Computed values

compound	space group	case	method	remark	result
H-terminated Si(110) (apart from the reaction site)	-	band of the bend of SiH bonded to three Si (2 modes per cell) at the reacting site after the step SiH2CH3* → SiH* + CH4(g) (at two bonded surface atoms (Si-SiH2CH3 and Si-H)), 1.3 nm² supercell	rev-vdW-DF2	the product may have lower forms	mean harmonic wavenumber weighted by IR intensity 607 1/cm
beta-Si3N4	P6_3/m	carbon interstitial, charge -2, on the N site with 3 Si at 1.73 to 1.74 Å, atom: C with 1 N at 1.50 Å and 3 Si at 1.80 to 1.83 Å, part of the defect	HSE06 ΔSCF on r2SCAN geometries	such values missed their lab check	C 1s BE shift referenced to the carbon-on-silicon defect with charge 0 -7.28 eV
amorphous Ta2O5 with 4.7×10¹⁴ OH/cm²	-	reaction O-[C4H12NSi]* + Hf(NMe2)4 → O-Hf(NMe2)3* + [C4H12NSi]NMe2 (Hf(NMe2)4 = tetrakis(dimethylamido)hafnium) at a full inhibitor layer of bis(dimethylamino)dimethylsilane (bound by SiMe2(NMe2)2 + H* → SiC4H12N* + C2H7N; 3.1 per nm²), less one molecule per cell,, lateral cell area 1.27 nm², under 10 Pa of gas	transition-state theory on ωB97M-V//r2SCAN+rVV10	not checked against measurements; from a constrained structure, not a true saddle; one patch of a glass that a learned potential made; other bonds change too; the slab has a lower form; the true top may be higher; with estimated vibrations	log₁₀ of the net reaction rate per surface site (s⁻¹) at 150 °C, side reactions ignored -12.9; log₁₀ of the net reaction rate per surface site (s⁻¹) at 250 °C, side reactions ignored -11.7; log₁₀ of the net reaction rate per surface site (s⁻¹) at 350 °C, side reactions ignored -10.9
H2/Ru(10-15)	-	-	detailed balance with unit sticking on RPBE//rev-vdW-DF2	the same calculation in rev-vdW-DF2 missed its lab check on binding energies	log10 of the desorption rate constant in s⁻¹ at 200 °C 10.0; log10 of the desorption rate constant in s⁻¹ at 300 °C 10.7; log10 of the desorption rate constant in s⁻¹ at 400 °C 11.1
gas-phase dissociative ionization e⁻ + MoO2EtCl → MoO2Et + Cl⁺ + 2 e⁻	-	-	B2GP-PLYP-D3(BJ)//ωB97X-D3(BJ)	not checked against measurements	thermochemical threshold E_th(0 K) 17.35 eV
InGaZnO4 quenched into the amorphous state at 3 K ps⁻¹	-	O atom (bonded to 3 In and 1 Ga; 3.23 Å from the defect) at an O vacancy (charge 0; the missing O was bonded to 2 In and 1 Ga; nearest metals Ga at 1.6 Å, In at 1.8 Å, In at 2.4 Å, Ga at 3.3 Å and Zn at 3.4 Å)	r²SCAN	such values missed their lab check; a learned potential made the glass	nuclear quadrupole coupling constant C_Q of ¹⁷O 4.20 MHz; electric field gradient asymmetry parameter 0.38
W at the Σ7 (321)[-111] symmetric tilt grain boundary in bcc Mo	-	substituting for Mo, 1.08 solute atoms per nm²	PBEsol + Landauer transport	the same calculation in r2SCAN missed its lab check on pure metals' clean boundaries; the solute hardly binds there; the solute's site lies off the boundary plane; may not be converged	ΔRA relative to the clean boundary 0.010 fΩ m²; resistance-area product 0.749 fΩ m²; mean electron reflectivity 48.0 %; G/A (Landauer) 0.6409 ×10¹⁵ S/m²
gas-phase reaction ZnH2 → Zn + H2	-	-	r2SCAN-D4//PBE0-D3(BJ)	not checked against measurements	heat of reaction at 298 K (ΔH, negative if exothermic) 5.0 kJ/mol
fragmentation of gaseous Zr(SiH3)4 into Zr(SiH3)3 and SiH3⁻ upon electron capture	-	-	B2GP-PLYP-D3(BJ)//ωB97X-D3(BJ)	not checked against measurements	thermochemical threshold E_th(0 K) 1.14 eV
amorphous phase of In-Ga-Zn-O with 1:1:4 cation stoichiometry	-	O atom (bonded to 2 In and 2 Zn; 3.92 Å from the defect) at an O vacancy holding one H (charge -1; as H on metal; the missing O was bonded to 1 In, 1 Ga and 2 Zn; nearest metals Zn at 1.6 Å, In at 1.6 Å, Zn at 2.1 Å, Zn at 2.4 Å and Ga at 2.9 Å)	HSE06 on r2SCAN geometries	such values missed their lab check; a learned potential made the glass; it may ionize in a larger cell; metals trap two of the electrons, and in HSE06 such forms are almost never as stable as charge +1	nuclear quadrupole coupling constant C_Q of ¹⁷O -4.29 MHz
gas-phase dissociative ionization e⁻ + HfCl2(OMe) → HfCl2⁺ + OCH3 + 2 e⁻	-	-	r2SCAN-D4//ωB97X-D3(BJ)	not checked against measurements	thermochemical threshold E_th(0 K) 12.66 eV
wurtzite GaN	P63mc	Na on Ga's site	r²SCAN	-	net atomic charge of Na from Bader analysis, defect charge state -2 0.81 e
zircon (ZrSiO4)	-	sodium interstitial	DD-RSH-CAM	a lower state may be missing; the carriers may be the host's own; a further charge may be stable; this method missed its lab check	highest stable charge q 1 e; lowest thermodynamically stable charge state 0.00 e
amorphous SiO2 with 4.1×10¹⁴ OH/cm²	-	reaction butanal → C4H8O* (in which the surface's O-Si bond parts), 1.45 nm² surface unit cell	r2SCAN+rVV10	not checked against measurements; one patch of a glass that a learned potential made; the slab has a lower form	reaction energy from the separated reactants to the adsorbed products -1.54 eV
Re adatom on a free-standing 1H-WS2 monolayer containing a single top-layer S vacancy	-	-	rev-vdW-DF2 on r2SCAN+rVV10 geometries	the same calculation in r2SCAN+rVV10 missed its lab check; a second code binds it more weakly	E_b at the lowest-energy site, relative to the free atom (positive = bound) 4.53 eV; saddle-point energy for permeation relative to the free atom -0.30 eV
gaseous SiMe2Et⁺	-	singlet, cation of: ethyldimethylsilicon	ωB97X-D3(BJ)	-	E_ZPE 3.782 eV
an isolated pair of neutral P and Ga atoms	-	lowest electronic state found, relative to the separate atoms	scalar-relativistic MP2	not checked against measurements	pair potential V(r) at r = 1.8 Å -0.447 eV; pair potential V(r) at r = 2 Å -1.407 eV
gas-phase reaction Hf(OMe)3(OiPr) → Hf(OMe)3 + OiPr	-	-	a collision-limit estimate on ωB97M(2)//PBE0-D3(BJ)	not checked against measurements	log10 of the upper-bound first-order rate constant (s⁻¹) in the high-pressure limit at 200 °C -33.8; log10 of the upper-bound first-order rate constant (s⁻¹) in the high-pressure limit at 300 °C -24.2; log10 of the upper-bound first-order rate constant (s⁻¹) in the high-pressure limit at 400 °C -17.4
the aqueous reaction CH3C(O)OOH + SiH(GeH3)2(SiH3) → CH3COOH + SiH(GeH3)(SiH3)(OGeH3)	-	undissociated molecules at 1 mol/L in pure water, no explicit solvent	ωB97M-V/SMD//B3LYP-D4	checked against only a few measurements	Δ_rG(25 °C) -409.5 kJ/mol; electronic reaction energy ΔE -414.2 kJ/mol
α-Al2O3	R-3c	oxygen self-interstitial adjacent to a gallium atom occupying an aluminum lattice site, charge 0, atom: Ga with 6 O at 1.87 to 2.11 Å, part of the defect	PBEsol ΔSCF on r2SCAN geometries	such values missed their lab check, which had only other elements	Ga 2p BE shift referenced to the gallium-on-aluminum defect with charge 0 0.14 eV
B4 ZnO	-	zinc–oxygen divacancy, charge +2, spin 1, about Cs symmetry, nucleus: Zn with 4 O at 1.93 to 2.00 Å, 2.0 Å from the atom with the most spin, mean of 2 alike	DD-PBE0 on HSE06 geometries	-	C_Q(⁶⁷Zn) 15.4 MHz; Voronoi spin population of the atom 0.007 electrons
gaseous tetrakis(dimethylamido)zirconium (Zr(NMe2)4)	-	Zr atom (bonded to 4 N), gas phase, single molecule	r2SCAN on r2SCAN+rVV10 geometries	-	Bader charge on Zr in the ground state 2.34 e; final-state Bader charge of Zr, including the core-hole charge 2.23 e
CO(ads) on bare β-phase Ga2O3(010)	-	molecular adsorbate, areal density 0.73 nm⁻²	HSE06-D3//r2SCAN+rVV10	the surface is metastable, as it has a lower form; a bond of the surface opens	ΔE_ads (negative means binding) -1.52 eV
bixbyite In2O3	Ia-3	N on O's site next to interstitial F, charge -1, spin 1/2, about C1 symmetry, nucleus: In with 5 O at 2.12 to 2.27 Å and 1 F at 2.22 Å, 2.57 Å from the atom with the most spin	DD-PBE0 on HSE06 geometries	a lower, rearranged state exists	quadrupolar coupling constant C_Q of ¹¹⁵In -138 MHz; Voronoi spin population of the atom 0.014 electrons
NiSi	Pnma	suspended 0.57 nm diameter [001]-oriented nanowire, 12 atoms per unit cell, composition Ni6Si6	PBEsol on rescaled r2SCAN geometries	this method missed its lab check on elements' work functions; partly reconstructed from the ideal cut	Φ 4.46 eV
gas-phase dissociative ionization e⁻ + AlMeCl → AlMe + Cl⁺ + 2 e⁻	-	-	r2SCAN-D4//ωB97X-D3(BJ)	not checked against measurements	thermochemical threshold E_th(0 K) 16.97 eV
amorphous SiBCN containing 8 atomic percent hydrogen (modeled as Si28B24N54C8H10)	-	one CH4 molecule, most stable site in a single supercell, center 3.09 Å from the nearest unperturbed host atom, shortest guest–host distance d(H–H) = 2.58 Å, static	r2SCAN+rVV10	the glass is a bond-switching model; for the intact gas, which may also react with the glass	molecular Bader charge -0.01 e; internuclear distance of the longest bond in the molecule 1.095 Å; max. atomic displ. (host atoms) 0.02 Å; glass deformation energy E_def 0.00 eV
gas-phase reaction Co(hfac)3 → Co(hfac)2 + hfac	-	hfac: hexafluoroacetylacetonato	a collision-limit estimate on PBE0-D3(BJ)	not checked against measurements; the functionals disagree widely	log10 of the upper-bound first-order rate constant (s⁻¹) in the high-pressure limit at 200 °C 4.9; log10 of the upper-bound first-order rate constant (s⁻¹) in the high-pressure limit at 300 °C 8.2; log10 of the upper-bound first-order rate constant (s⁻¹) in the high-pressure limit at 400 °C 10.6
polar Pca2₁ HfO2 with cation-site fractions of 3.12% Ca and 6.25% Nb	-	stress-free, Hf29Nb2CaO64 SQS supercell, one configuration	HSE	not checked against measurements	computed VBM–CBM gap (counting any defect levels) 4.72 eV
gaseous Mo(PF3)2⁺	-	sextet, cation of: bis(trifluorophosphine)molybdenum	ωB97X-D3(BJ)	a ground state's spin is unsure	Mo Hirshfeld charge 0.42 e; Hirshfeld charge on each trifluorophosphine ligand 0.29 e; Hirshfeld ρ_s(Mo) 4.65; Hirshfeld spin population on each trifluorophosphine ligand 0.18
near-interface O vacancy in SiO2/Si(110)	-	distance to interface 2 = 2.6 Å, in a-SiO2, Si coordination number 2	HSE	one site in one model; this method missed its lab check	a_iso (29Si, atom with the most spin, q = +1) -1103.1 MHz
Ge-I	-	-	GGA-PBEsol	-	d(Ge–Ge) for the 4 nearest Ge neighbours 2.47 Å